crystal, case, method, remark, height gain of the Si(NH2) after 65.23 fs [angstrom], height gain of the Si(NH2) after 80.94 fs [angstrom], height gain of the Si(NH2) after 97.44 fs [angstrom]
"amorphous Si2N2O with 1.7 NH2, 3.4 OH and 3.4 NH per nm²", "recoil ejection of Si(NH2) from the surface, kick along the outward normal to the group Si(NH2) as a whole, which has 2 Si-O and 1 Si-N bonds to the surface and whose Si lies 2.33 Å below the highest atom, 1.18 nm² cell at 0 K, one trajectory after a recoil of 21.56 eV", r²SCAN molecular dynamics, a learned potential made the glass, 3.51, 4.02, 4.51